DFT results

| compound | theory | remark | k_ex per path, adatom ↔ surface atom (T = 25 °C) [s⁻¹] | k_ex per path, adatom ↔ surface atom (T = 100 °C) [s⁻¹] | k_ex per path, adatom ↔ surface atom (T = 250 °C) [s⁻¹] | k_ex per path, adatom ↔ surface atom (T = 400 °C) [s⁻¹] |
|---|---|---|---|---|---|---|
| single Ru adatom on Cu(100) with Mg in a quarter of its top layer | transition-state theory on r²SCAN+rVV10 | not checked against measurements; the adatom is metastable, as it's lower once it enters or rearranges the surface; the added element's arrangement is assumed; the prefactor is assumed, and may be tenfold off | 1.6e+07 | 2e+08 | 3.6e+09 | 1.8e+10 |